First-principles data

SrCo2Al9 (space group I41/amd) | r2SCAN | plasma energy in r2SCAN 2.30 eV | resistivity at 300 K of a square wire 8 nm wide in r2SCAN 50.0 μΩ cm | phonon-limited resistivity at 77 K by Ziman's formula in r2SCAN 8.10 μΩ cm | Drude lifetime of the electrons at 300 K in r2SCAN 12.5 fs | rise of the phonon-limited resistivity with temperature at 300 K in r2SCAN 0.395 % per K | ratio of the highest to the lowest resistivity by direction in r2SCAN 3.53